Within r2SCAN meta-GGA, Ni5B3 (C2/m) is found to have a ΔEf of -0.27 eV per atom.
Within r2SCAN meta-GGA, tetragonal ZrSi2N4 (I-4) is found to have a ΔEf of -1.27 eV per atom.
orthorhombic ZrZnBa2S5 (Pmc21) was studied in r2SCAN meta-GGA, where its ΔEf equals -1.86 eV per atom.
MnAlBO5 (P4/nmm) was studied in r2SCAN+U, where its ΔEf equals -2.30 eV per atom.
monoclinic HfSiF8 (P21) was studied in r2SCAN+rVV10, where its ΔEf equals -3.71 eV per atom.
Within r2SCAN meta-GGA, trigonal AgMn5Ge4 (P-3) is found to have a ΔEf of -0.10 eV per atom.
monoclinic InGe3N3 (C2/c) was studied in r2SCAN meta-GGA, where its ΔEf equals 0.05 eV per atom.
Within r2SCAN+rVV10, orthorhombic ScC3N5 (Imm2) is found to have a ΔEf of -0.31 eV per atom.
Within r2SCAN meta-GGA, monoclinic Li4C3 (C2/m) is found to have a ΔEf of -0.10 eV per atom.
tetragonal Zn2Y2Se5 (P42/nmc) was studied in r2SCAN+rVV10, where its ΔEf equals -1.56 eV per atom.
GaAs was studied in HSE06 hybrid DFT, where its ΔEf equals -0.45 eV per atom. Experiment gives it a formation enthalpy of -72 kJ/mol (cubic).
Within r2SCAN meta-GGA, monoclinic W3Zr2B3 (C2/m) (non-spin-polarized) is found to have a ΔEf of -0.55 eV per atom.
orthorhombic CuHf2Si3 (Imma) was studied in r2SCAN meta-GGA, where its ΔEf equals -0.61 eV per atom.
cubic CuF (Fm-3m) was studied in r2SCAN meta-GGA, where its ΔEf equals -0.95 eV per atom.
monoclinic RuNiBa2Te6 (P2/m) was studied in r2SCAN meta-GGA, where its ΔEf equals -0.95 eV per atom.
LaGa3O3 (Pc) was studied in r2SCAN meta-GGA, where its ΔEf equals -2.02 eV per atom.
Within r2SCAN+rVV10, monoclinic ZrRhTe4 (P2/m) is found to have a ΔEf of -0.62 eV per atom.
Within r2SCAN+rVV10, monoclinic VLaS4 (P21/c) is found to have a ΔEf of -1.53 eV per atom.
hexagonal GaSc2B2 (P-6m2) was studied in r2SCAN meta-GGA, where its ΔEf equals -0.70 eV per atom.
Within r2SCAN+U, hexagonal Rh2Ga4FeCu5O13 (P-6m2) is found to have a ΔEf of -1.40 eV per atom.
cubic TlSb (F-43m) was studied in r2SCAN+rVV10, where its ΔEf equals 0.13 eV per atom.
NiCr2ZrO6 (Pc) was studied in r2SCAN+U, where its ΔEf equals -2.54 eV per atom.
hexagonal PF3 (P63) was studied in r2SCAN+rVV10, where its ΔEf equals -2.48 eV per atom.
monoclinic Bi2ZnZr (C2/m) was studied in r2SCAN+rVV10, where its ΔEf equals -0.23 eV per atom.
trigonal CoNa2N (P-3m1) was studied in r2SCAN meta-GGA, where its ΔEf equals -0.12 eV per atom.
RaRhCuH6 (P21/c) was studied in r2SCAN+rVV10, where its ΔEf equals -0.37 eV per atom.
Within r2SCAN meta-GGA, Ti8C (Fm-3m) is found to have a ΔEf of -0.15 eV per atom.
trigonal ordered GaSe0.75S0.25 (P3m1) was studied in r2SCAN+rVV10, where its ΔEf equals -0.69 eV per atom.
monoclinic MnNiTe3 (Cm) was studied in r2SCAN+rVV10, where its ΔEf equals -0.28 eV per atom.
Within r2SCAN+U, tetragonal MnNi5Li2O8 (P42/mmc) is found to have a ΔEf of -1.57 eV per atom.
LaHfFe2 (Pmm2) was studied in r2SCAN meta-GGA, where its ΔEf equals 0.02 eV per atom.
triclinic Ti3AlN5 (P-1) was studied in r2SCAN meta-GGA, where its ΔEf equals -1.59 eV per atom.